Computed values

We ran r2SCAN+rVV10 on ordered Mg0.25Hg0.5Zn0.25Se (#82) and found that its κ_lat along the a axis at room temperature from the phonon Boltzmann equation in r2SCAN is 0.58 W/(m·K), its lattice thermal conductivity along the b axis at room temperature (BTE, r2SCAN) is 0.58 W/(m·K), its c-axis κ_lat at room temperature from first-principles Boltzmann transport (r²SCAN) is 0.66 W/(m·K), its phonon mean free path at 50% cumulative lattice thermal conductivity at room temperature (BTE, r2SCAN) is 7.9 nm, its average LTC at room temperature excluding isotope scattering, from r2SCAN Boltzmann transport calculations is 0.61 W/(m·K) and its 4ph scattering rate Γ_4ph normalised by the total rate for heat-carrying modes at room temperature (BTE with r2SCAN force constants) is 42.0 %.
When CuSc5S8 (F-43m) is calculated with r²SCAN, the κ_lat along the a axis at room temperature from the phonon Boltzmann equation in r2SCAN is 4.22 W/(m·K), the lattice thermal conductivity along the b axis at room temperature (BTE, r2SCAN) is 4.22 W/(m·K), the c-axis κ_lat at room temperature from first-principles Boltzmann transport (r²SCAN) is 4.22 W/(m·K), the phonon mean free path at 50% cumulative lattice thermal conductivity at room temperature (BTE, r2SCAN) is 65.4 nm, the average LTC at room temperature excluding isotope scattering, from r2SCAN Boltzmann transport calculations is 4.24 W/(m·K) and the 4ph scattering rate Γ_4ph normalised by the total rate for heat-carrying modes at room temperature (BTE with r2SCAN force constants) is 8.0 %.
When Sc2IrO6 (#136) is calculated with r²SCAN (remark: without scattering by spins), the κ_lat along the a axis at room temperature from the phonon Boltzmann equation in r2SCAN is 13.27 W/(m·K), the lattice thermal conductivity along the b axis at room temperature (BTE, r2SCAN) is 13.27 W/(m·K), the c-axis κ_lat at room temperature from first-principles Boltzmann transport (r²SCAN) is 14.12 W/(m·K), the average LTC at room temperature excluding isotope scattering, from r2SCAN Boltzmann transport calculations is 13.57 W/(m·K) and the lattice contribution to the thermal conductivity at room temperature, maximized over direction (Boltzmann equation, r2SCAN functional) is 14.12 W/(m·K).
When double perovskite Sr2MgUO6 is calculated with r²SCAN, the κ_lat along the a axis at room temperature from the phonon Boltzmann equation in r2SCAN is 3.36 W/(m·K), the lattice thermal conductivity along the b axis at room temperature (BTE, r2SCAN) is 3.20 W/(m·K), the c-axis κ_lat at room temperature from first-principles Boltzmann transport (r²SCAN) is 3.44 W/(m·K), the phonon mean free path at 50% cumulative lattice thermal conductivity at room temperature (BTE, r2SCAN) is 24.9 nm, the average LTC at room temperature excluding isotope scattering, from r2SCAN Boltzmann transport calculations is 3.40 W/(m·K) and the 4ph scattering rate Γ_4ph normalised by the total rate for heat-carrying modes at room temperature (BTE with r2SCAN force constants) is 6.9 %.
We ran r²SCAN on Y3GaO6 (#36) and found that its κ_lat along the a axis at room temperature from the phonon Boltzmann equation in r2SCAN is 5.59 W/(m·K), its lattice thermal conductivity along the b axis at room temperature (BTE, r2SCAN) is 4.37 W/(m·K), its c-axis κ_lat at room temperature from first-principles Boltzmann transport (r²SCAN) is 7.23 W/(m·K), its phonon mean free path at 50% cumulative lattice thermal conductivity at room temperature (BTE, r2SCAN) is 50.9 nm, its average LTC at room temperature excluding isotope scattering, from r2SCAN Boltzmann transport calculations is 5.74 W/(m·K) and its 4ph scattering rate Γ_4ph normalised by the total rate for heat-carrying modes at room temperature (BTE with r2SCAN force constants) is 5.0 %.
We ran r2SCAN+rVV10 on Rb2NiP2 (#63) and found that its κ_lat along the a axis at room temperature from the phonon Boltzmann equation in r2SCAN is 1.17 W/(m·K), its lattice thermal conductivity along the b axis at room temperature (BTE, r2SCAN) is 0.95 W/(m·K), its c-axis κ_lat at room temperature from first-principles Boltzmann transport (r²SCAN) is 1.84 W/(m·K), its phonon mean free path at 50% cumulative lattice thermal conductivity at room temperature (BTE, r2SCAN) is 12.1 nm, its average LTC at room temperature excluding isotope scattering, from r2SCAN Boltzmann transport calculations is 1.33 W/(m·K) and its 4ph scattering rate Γ_4ph normalised by the total rate for heat-carrying modes at room temperature (BTE with r2SCAN force constants) is 13.0 %.
We ran r²SCAN on Y4TeS5 (C2/m) and found that its κ_lat along the a axis at room temperature from the phonon Boltzmann equation in r2SCAN is 3.36 W/(m·K), its lattice thermal conductivity along the b axis at room temperature (BTE, r2SCAN) is 6.11 W/(m·K), its c-axis κ_lat at room temperature from first-principles Boltzmann transport (r²SCAN) is 2.38 W/(m·K), its phonon mean free path at 50% cumulative lattice thermal conductivity at room temperature (BTE, r2SCAN) is 26.2 nm, its average LTC at room temperature excluding isotope scattering, from r2SCAN Boltzmann transport calculations is 3.82 W/(m·K) and its 4ph scattering rate Γ_4ph normalised by the total rate for heat-carrying modes at room temperature (BTE with r2SCAN force constants) is 6.0 %.
When AgAlSnS4 (#82) is calculated with r2SCAN+rVV10, the κ_lat along the a axis at room temperature from the phonon Boltzmann equation in r2SCAN is 2.37 W/(m·K), the lattice thermal conductivity along the b axis at room temperature (BTE, r2SCAN) is 2.37 W/(m·K), the c-axis κ_lat at room temperature from first-principles Boltzmann transport (r²SCAN) is 2.28 W/(m·K), the phonon mean free path at 50% cumulative lattice thermal conductivity at room temperature (BTE, r2SCAN) is 50.8 nm, the average LTC at room temperature excluding isotope scattering, from r2SCAN Boltzmann transport calculations is 2.36 W/(m·K) and the 4ph scattering rate Γ_4ph normalised by the total rate for heat-carrying modes at room temperature (BTE with r2SCAN force constants) is 20.6 %.
When chalcopyrite BeSnAs2 is calculated with r2SCAN+rVV10, the κ_lat along the a axis at room temperature from the phonon Boltzmann equation in r2SCAN is 26.31 W/(m·K), the lattice thermal conductivity along the b axis at room temperature (BTE, r2SCAN) is 26.31 W/(m·K), the c-axis κ_lat at room temperature from first-principles Boltzmann transport (r²SCAN) is 22.74 W/(m·K), the phonon mean free path at 50% cumulative lattice thermal conductivity at room temperature (BTE, r2SCAN) is 244.0 nm, the average LTC at room temperature excluding isotope scattering, from r2SCAN Boltzmann transport calculations is 26.83 W/(m·K) and the 4ph scattering rate Γ_4ph normalised by the total rate for heat-carrying modes at room temperature (BTE with r2SCAN force constants) is 7.7 %.
We ran r²SCAN on CuIn2PS2 (#119) and found that its κ_lat along the a axis at room temperature from the phonon Boltzmann equation in r2SCAN is 8.73 W/(m·K), its lattice thermal conductivity along the b axis at room temperature (BTE, r2SCAN) is 8.73 W/(m·K), its c-axis κ_lat at room temperature from first-principles Boltzmann transport (r²SCAN) is 6.51 W/(m·K), its phonon mean free path at 50% cumulative lattice thermal conductivity at room temperature (BTE, r2SCAN) is 168.4 nm, its average LTC at room temperature excluding isotope scattering, from r2SCAN Boltzmann transport calculations is 8.01 W/(m·K) and its 4ph scattering rate Γ_4ph normalised by the total rate for heat-carrying modes at room temperature (BTE with r2SCAN force constants) is 20.1 %.
When Ag2MgSiTe4 (#82) is calculated with r2SCAN+rVV10, the κ_lat along the a axis at room temperature from the phonon Boltzmann equation in r2SCAN is 0.93 W/(m·K), the lattice thermal conductivity along the b axis at room temperature (BTE, r2SCAN) is 0.93 W/(m·K), the c-axis κ_lat at room temperature from first-principles Boltzmann transport (r²SCAN) is 0.83 W/(m·K), the phonon mean free path at 50% cumulative lattice thermal conductivity at room temperature (BTE, r2SCAN) is 37.3 nm, the average LTC at room temperature excluding isotope scattering, from r2SCAN Boltzmann transport calculations is 0.91 W/(m·K) and the 4ph scattering rate Γ_4ph normalised by the total rate for heat-carrying modes at room temperature (BTE with r2SCAN force constants) is 27.3 %.
When ordered Mg0.5Hg0.25Cd0.25S (#121) is calculated with r2SCAN+rVV10, the κ_lat along the a axis at room temperature from the phonon Boltzmann equation in r2SCAN is 4.19 W/(m·K), the lattice thermal conductivity along the b axis at room temperature (BTE, r2SCAN) is 4.19 W/(m·K), the c-axis κ_lat at room temperature from first-principles Boltzmann transport (r²SCAN) is 1.96 W/(m·K), the phonon mean free path at 50% cumulative lattice thermal conductivity at room temperature (BTE, r2SCAN) is 14.4 nm, the average LTC at room temperature excluding isotope scattering, from r2SCAN Boltzmann transport calculations is 3.50 W/(m·K) and the 4ph scattering rate Γ_4ph normalised by the total rate for heat-carrying modes at room temperature (BTE with r2SCAN force constants) is 26.4 %.
When CuZn2AlTe4 (#121) is calculated with r2SCAN+rVV10, the κ_lat along the a axis at room temperature from the phonon Boltzmann equation in r2SCAN is 12.64 W/(m·K), the lattice thermal conductivity along the b axis at room temperature (BTE, r2SCAN) is 12.64 W/(m·K), the c-axis κ_lat at room temperature from first-principles Boltzmann transport (r²SCAN) is 12.28 W/(m·K), the phonon mean free path at 50% cumulative lattice thermal conductivity at room temperature (BTE, r2SCAN) is 223.5 nm, the average LTC at room temperature excluding isotope scattering, from r2SCAN Boltzmann transport calculations is 12.86 W/(m·K) and the 4ph scattering rate Γ_4ph normalised by the total rate for heat-carrying modes at room temperature (BTE with r2SCAN force constants) is 16.3 %.
We ran r²SCAN on ordered GaSb0.125As0.875 (#216) and found that its κ_lat along the a axis at room temperature from the phonon Boltzmann equation in r2SCAN is 28.13 W/(m·K), its lattice thermal conductivity along the b axis at room temperature (BTE, r2SCAN) is 28.13 W/(m·K), its c-axis κ_lat at room temperature from first-principles Boltzmann transport (r²SCAN) is 28.13 W/(m·K), its phonon mean free path at 50% cumulative lattice thermal conductivity at room temperature (BTE, r2SCAN) is 258.0 nm, its average LTC at room temperature excluding isotope scattering, from r2SCAN Boltzmann transport calculations is 28.76 W/(m·K) and its 4ph scattering rate Γ_4ph normalised by the total rate for heat-carrying modes at room temperature (BTE with r2SCAN force constants) is 9.0 %.
When PbSc2Te4 (#12) is calculated with r2SCAN+rVV10, the κ_lat along the a axis at room temperature from the phonon Boltzmann equation in r2SCAN is 1.00 W/(m·K), the lattice thermal conductivity along the b axis at room temperature (BTE, r2SCAN) is 1.67 W/(m·K), the c-axis κ_lat at room temperature from first-principles Boltzmann transport (r²SCAN) is 1.16 W/(m·K), the phonon mean free path at 50% cumulative lattice thermal conductivity at room temperature (BTE, r2SCAN) is 22.4 nm, the average LTC at room temperature excluding isotope scattering, from r2SCAN Boltzmann transport calculations is 1.29 W/(m·K) and the 4ph scattering rate Γ_4ph normalised by the total rate for heat-carrying modes at room temperature (BTE with r2SCAN force constants) is 8.9 %.
When MgGaON (Pca21) is calculated with r²SCAN, the κ_lat along the a axis at room temperature from the phonon Boltzmann equation in r2SCAN is 55.23 W/(m·K), the lattice thermal conductivity along the b axis at room temperature (BTE, r2SCAN) is 41.50 W/(m·K), the c-axis κ_lat at room temperature from first-principles Boltzmann transport (r²SCAN) is 65.29 W/(m·K), the phonon mean free path at 50% cumulative lattice thermal conductivity at room temperature (BTE, r2SCAN) is 179.2 nm, the average LTC at room temperature excluding isotope scattering, from r2SCAN Boltzmann transport calculations is 57.26 W/(m·K) and the 4ph scattering rate Γ_4ph normalised by the total rate for heat-carrying modes at room temperature (BTE with r2SCAN force constants) is 2.7 %.
We ran r²SCAN on RbCuHfSe3 (#11) and found that its κ_lat along the a axis at room temperature from the phonon Boltzmann equation in r2SCAN is 0.78 W/(m·K), its lattice thermal conductivity along the b axis at room temperature (BTE, r2SCAN) is 2.29 W/(m·K), its c-axis κ_lat at room temperature from first-principles Boltzmann transport (r²SCAN) is 0.85 W/(m·K), its phonon mean free path at 50% cumulative lattice thermal conductivity at room temperature (BTE, r2SCAN) is 19.1 nm, its average LTC at room temperature excluding isotope scattering, from r2SCAN Boltzmann transport calculations is 1.42 W/(m·K) and its 4ph scattering rate Γ_4ph normalised by the total rate for heat-carrying modes at room temperature (BTE with r2SCAN force constants) is 11.2 %.
When MgBeSn2P4 (I-4) is calculated with r²SCAN, the κ_lat along the a axis at room temperature from the phonon Boltzmann equation in r2SCAN is 20.88 W/(m·K), the lattice thermal conductivity along the b axis at room temperature (BTE, r2SCAN) is 20.88 W/(m·K), the c-axis κ_lat at room temperature from first-principles Boltzmann transport (r²SCAN) is 20.14 W/(m·K), the phonon mean free path at 50% cumulative lattice thermal conductivity at room temperature (BTE, r2SCAN) is 276.9 nm, the average LTC at room temperature excluding isotope scattering, from r2SCAN Boltzmann transport calculations is 22.50 W/(m·K) and the 4ph scattering rate Γ_4ph normalised by the total rate for heat-carrying modes at room temperature (BTE with r2SCAN force constants) is 6.5 %.
We ran r2SCAN+rVV10 on ordered MgTe0.75S0.25 (#115) and found that its κ_lat along the a axis at room temperature from the phonon Boltzmann equation in r2SCAN is 8.75 W/(m·K), its lattice thermal conductivity along the b axis at room temperature (BTE, r2SCAN) is 8.75 W/(m·K), its c-axis κ_lat at room temperature from first-principles Boltzmann transport (r²SCAN) is 6.19 W/(m·K), its phonon mean free path at 50% cumulative lattice thermal conductivity at room temperature (BTE, r2SCAN) is 79.2 nm, its average LTC at room temperature excluding isotope scattering, from r2SCAN Boltzmann transport calculations is 8.20 W/(m·K) and its 4ph scattering rate Γ_4ph normalised by the total rate for heat-carrying modes at room temperature (BTE with r2SCAN force constants) is 14.3 %.
We ran r²SCAN on BaTeO4 (#14) and found that its κ_lat along the a axis at room temperature from the phonon Boltzmann equation in r2SCAN is 1.84 W/(m·K), its lattice thermal conductivity along the b axis at room temperature (BTE, r2SCAN) is 2.68 W/(m·K), its c-axis κ_lat at room temperature from first-principles Boltzmann transport (r²SCAN) is 1.89 W/(m·K), its phonon mean free path at 50% cumulative lattice thermal conductivity at room temperature (BTE, r2SCAN) is 18.0 nm, its average LTC at room temperature excluding isotope scattering, from r2SCAN Boltzmann transport calculations is 2.13 W/(m·K) and its 4ph scattering rate Γ_4ph normalised by the total rate for heat-carrying modes at room temperature (BTE with r2SCAN force constants) is 8.9 %.
When Ga2Te2S (#9) is calculated with r2SCAN+rVV10, the κ_lat along the a axis at room temperature from the phonon Boltzmann equation in r2SCAN is 5.14 W/(m·K), the lattice thermal conductivity along the b axis at room temperature (BTE, r2SCAN) is 3.78 W/(m·K), the c-axis κ_lat at room temperature from first-principles Boltzmann transport (r²SCAN) is 5.71 W/(m·K), the phonon mean free path at 50% cumulative lattice thermal conductivity at room temperature (BTE, r2SCAN) is 76.6 nm, the average LTC at room temperature excluding isotope scattering, from r2SCAN Boltzmann transport calculations is 4.82 W/(m·K) and the 4ph scattering rate Γ_4ph normalised by the total rate for heat-carrying modes at room temperature (BTE with r2SCAN force constants) is 9.1 %.
When half-Heusler LuPdSb is calculated with r²SCAN, the κ_lat along the a axis at room temperature from the phonon Boltzmann equation in r2SCAN is 7.79 W/(m·K), the lattice thermal conductivity along the b axis at room temperature (BTE, r2SCAN) is 7.79 W/(m·K), the c-axis κ_lat at room temperature from first-principles Boltzmann transport (r²SCAN) is 7.79 W/(m·K), the phonon mean free path at 50% cumulative lattice thermal conductivity at room temperature (BTE, r2SCAN) is 39.2 nm, the average LTC at room temperature excluding isotope scattering, from r2SCAN Boltzmann transport calculations is 7.90 W/(m·K) and the 4ph scattering rate Γ_4ph normalised by the total rate for heat-carrying modes at room temperature (BTE with r2SCAN force constants) is 5.6 %.
We ran r²SCAN on Sr2Ga2S5 (#61) and found that its κ_lat along the a axis at room temperature from the phonon Boltzmann equation in r2SCAN is 1.68 W/(m·K), its lattice thermal conductivity along the b axis at room temperature (BTE, r2SCAN) is 1.28 W/(m·K), its c-axis κ_lat at room temperature from first-principles Boltzmann transport (r²SCAN) is 1.65 W/(m·K), its phonon mean free path at 50% cumulative lattice thermal conductivity at room temperature (BTE, r2SCAN) is 35.6 nm, its average LTC at room temperature excluding isotope scattering, from r2SCAN Boltzmann transport calculations is 1.56 W/(m·K) and its 4ph scattering rate Γ_4ph normalised by the total rate for heat-carrying modes at room temperature (BTE with r2SCAN force constants) is 6.0 %.
We ran r²SCAN on Sr3SbBO3 (#194) and found that its κ_lat along the a axis at room temperature from the phonon Boltzmann equation in r2SCAN is 2.98 W/(m·K), its lattice thermal conductivity along the b axis at room temperature (BTE, r2SCAN) is 2.98 W/(m·K), its c-axis κ_lat at room temperature from first-principles Boltzmann transport (r²SCAN) is 2.88 W/(m·K), its phonon mean free path at 50% cumulative lattice thermal conductivity at room temperature (BTE, r2SCAN) is 24.5 nm, its average LTC at room temperature excluding isotope scattering, from r2SCAN Boltzmann transport calculations is 3.03 W/(m·K) and its 4ph scattering rate Γ_4ph normalised by the total rate for heat-carrying modes at room temperature (BTE with r2SCAN force constants) is 7.7 %.
We ran r²SCAN on monoclinic fergusonite LuNbO4 and found that its κ_lat along the a axis at room temperature from the phonon Boltzmann equation in r2SCAN is 5.43 W/(m·K), its lattice thermal conductivity along the b axis at room temperature (BTE, r2SCAN) is 4.04 W/(m·K), its c-axis κ_lat at room temperature from first-principles Boltzmann transport (r²SCAN) is 5.29 W/(m·K), its phonon mean free path at 50% cumulative lattice thermal conductivity at room temperature (BTE, r2SCAN) is 19.7 nm, its average LTC at room temperature excluding isotope scattering, from r2SCAN Boltzmann transport calculations is 4.95 W/(m·K) and its 4ph scattering rate Γ_4ph normalised by the total rate for heat-carrying modes at room temperature (BTE with r2SCAN force constants) is 7.0 %.
When AgZn2AlO4 (I-42m) is calculated with r²SCAN, the κ_lat along the a axis at room temperature from the phonon Boltzmann equation in r2SCAN is 4.56 W/(m·K), the lattice thermal conductivity along the b axis at room temperature (BTE, r2SCAN) is 4.56 W/(m·K), the c-axis κ_lat at room temperature from first-principles Boltzmann transport (r²SCAN) is 3.66 W/(m·K), the phonon mean free path at 50% cumulative lattice thermal conductivity at room temperature (BTE, r2SCAN) is 12.6 nm, the average LTC at room temperature excluding isotope scattering, from r2SCAN Boltzmann transport calculations is 4.35 W/(m·K) and the 4ph scattering rate Γ_4ph normalised by the total rate for heat-carrying modes at room temperature (BTE with r2SCAN force constants) is 22.2 %.
When SrZn2As2 (P-3m1) is calculated with r²SCAN, the κ_lat along the a axis at room temperature from the phonon Boltzmann equation in r2SCAN is 5.87 W/(m·K), the lattice thermal conductivity along the b axis at room temperature (BTE, r2SCAN) is 5.87 W/(m·K), the c-axis κ_lat at room temperature from first-principles Boltzmann transport (r²SCAN) is 3.28 W/(m·K), the phonon mean free path at 50% cumulative lattice thermal conductivity at room temperature (BTE, r2SCAN) is 46.4 nm, the average LTC at room temperature excluding isotope scattering, from r2SCAN Boltzmann transport calculations is 5.05 W/(m·K) and the 4ph scattering rate Γ_4ph normalised by the total rate for heat-carrying modes at room temperature (BTE with r2SCAN force constants) is 7.5 %.
When ordered Mg0.75Zn0.25S (#215) is calculated with r²SCAN, the κ_lat along the a axis at room temperature from the phonon Boltzmann equation in r2SCAN is 17.73 W/(m·K), the lattice thermal conductivity along the b axis at room temperature (BTE, r2SCAN) is 17.73 W/(m·K), the c-axis κ_lat at room temperature from first-principles Boltzmann transport (r²SCAN) is 17.73 W/(m·K), the phonon mean free path at 50% cumulative lattice thermal conductivity at room temperature (BTE, r2SCAN) is 70.0 nm, the average LTC at room temperature excluding isotope scattering, from r2SCAN Boltzmann transport calculations is 18.66 W/(m·K) and the 4ph scattering rate Γ_4ph normalised by the total rate for heat-carrying modes at room temperature (BTE with r2SCAN force constants) is 9.0 %.
We ran r²SCAN on Sc2In4O9 (#165) and found that its κ_lat along the a axis at room temperature from the phonon Boltzmann equation in r2SCAN is 10.42 W/(m·K), its lattice thermal conductivity along the b axis at room temperature (BTE, r2SCAN) is 10.42 W/(m·K), its c-axis κ_lat at room temperature from first-principles Boltzmann transport (r²SCAN) is 10.45 W/(m·K), its phonon mean free path at 50% cumulative lattice thermal conductivity at room temperature (BTE, r2SCAN) is 118.0 nm, its average LTC at room temperature excluding isotope scattering, from r2SCAN Boltzmann transport calculations is 10.50 W/(m·K) and its 4ph scattering rate Γ_4ph normalised by the total rate for heat-carrying modes at room temperature (BTE with r2SCAN force constants) is 4.1 %.
When Sr2SnS4 (#40) is calculated with r²SCAN, the κ_lat along the a axis at room temperature from the phonon Boltzmann equation in r2SCAN is 0.50 W/(m·K), the lattice thermal conductivity along the b axis at room temperature (BTE, r2SCAN) is 0.46 W/(m·K), the c-axis κ_lat at room temperature from first-principles Boltzmann transport (r²SCAN) is 0.59 W/(m·K), the phonon mean free path at 50% cumulative lattice thermal conductivity at room temperature (BTE, r2SCAN) is 3.0 nm, the average LTC at room temperature excluding isotope scattering, from r2SCAN Boltzmann transport calculations is 0.52 W/(m·K) and the 4ph scattering rate Γ_4ph normalised by the total rate for heat-carrying modes at room temperature (BTE with r2SCAN force constants) is 19.2 %.
When MgCd2S3 (Imm2) is calculated with r2SCAN+rVV10, the κ_lat along the a axis at room temperature from the phonon Boltzmann equation in r2SCAN is 10.41 W/(m·K), the lattice thermal conductivity along the b axis at room temperature (BTE, r2SCAN) is 6.56 W/(m·K), the c-axis κ_lat at room temperature from first-principles Boltzmann transport (r²SCAN) is 7.40 W/(m·K), the phonon mean free path at 50% cumulative lattice thermal conductivity at room temperature (BTE, r2SCAN) is 125.2 nm, the average LTC at room temperature excluding isotope scattering, from r2SCAN Boltzmann transport calculations is 8.34 W/(m·K) and the 4ph scattering rate Γ_4ph normalised by the total rate for heat-carrying modes at room temperature (BTE with r2SCAN force constants) is 21.1 %.
We ran r²SCAN on CaPtTeO6 (#149) and found that its κ_lat along the a axis at room temperature from the phonon Boltzmann equation in r2SCAN is 18.90 W/(m·K), its lattice thermal conductivity along the b axis at room temperature (BTE, r2SCAN) is 18.90 W/(m·K), its c-axis κ_lat at room temperature from first-principles Boltzmann transport (r²SCAN) is 5.35 W/(m·K), its phonon mean free path at 50% cumulative lattice thermal conductivity at room temperature (BTE, r2SCAN) is 46.7 nm, its average LTC at room temperature excluding isotope scattering, from r2SCAN Boltzmann transport calculations is 14.62 W/(m·K) and its 4ph scattering rate Γ_4ph normalised by the total rate for heat-carrying modes at room temperature (BTE with r2SCAN force constants) is 3.8 %.